YAsSe (space group Pnma); r2SCAN; wavelength of the reflectance dip: 430 nm; dip reflectance: 33 %
La3Rh2Zn (space group #123); r2SCAN; ε′(633 nm): 3.1; imaginary part of the dielectric constant at a wavelength of 633 nm: 17
LaPd3Si (space group #99); r2SCAN; bulk modulus B0: 122 GPa
AgPd2Te4 (space group #10); r2SCAN+rVV10; ⟨V_Bader⟩(Ag): 19.1 Å^3; ⟨V_Bader⟩(Pd): 18.4 Å^3; ⟨V_Bader⟩(Te): 29.0 Å^3
SrBiMnSbO6 (space group #7); r2SCAN+U shifted to the HSE06 gap; long-wavelength refractive index: 2.12; electronic part of the relative permittivity (εel): 4.49; index of refraction at 589 nm: 2.19; zero-frequency electronic birefringence Δn(0): 0.043; birefringence Δn at 589 nm: 0.048; Abbe number (νd): 23
CaFeAl4 (space group #51); r2SCAN; number of 3d electrons per iron atom in filled states: 7.1; EF-referenced center of mass of the occupied Fe 3d partial DOS: -2.03 eV; number of 3p electrons per aluminum atom in filled states: 2.4; EF-referenced center of mass of the occupied Al 3p partial DOS: -3.16 eV
V4CoRh4 (space group I4/mmm); r2SCAN; ρλ product along the least favorable axis: 15.4 ×10⁻¹⁶ Ω m²; spin polarization of the current: 24 %
C8H12CuN2O8S2 (space group #14); r2SCAN+rVV10; magnetic moment at the N site: 0.04 μB; magnetic moment at the Cu site: 0.67 μB
BaZnVF7 (space group #14); r2SCAN+U; calculated electronic band gap: 1.8 eV
Y3RuN (space group #63); r2SCAN; N quadrupolar coupling constant CQ (absolute value): 0.515 MHz; highest ν_NQR(N): 0.492 MHz
Sr4NiRe2O12 (space group #166); r2SCAN+U; mass per unit volume: 6.85 g/cc
LiRuF4 (space group #14); r2SCAN shifted to the HSE06 gap; refractive index at 589 nm normal to the bc plane: 1.72; refractive index along the b axis at 589 nm: 1.97; index of refraction for c-polarized light (589 nm): 2.03